Simulation summary

5-layer stack of MoS2 in AbA BcB CaC AcA CaC stacking, sites lettered from the bottom, anions in capitals | r2SCAN+rVV10 (remark: not checked against measurements) | vacuum-aligned VBM at Γ (upper-side vacuum): -5.541 eV | VBM weight on layer 1 from the bottom: 3 % | VBM weight on layer 2 from the bottom: 20 % | VBM weight on layer 3 from the bottom: 40 % | VBM weight on layer 4 from the bottom: 30 % | VBM weight on layer 5 from the bottom: 7 %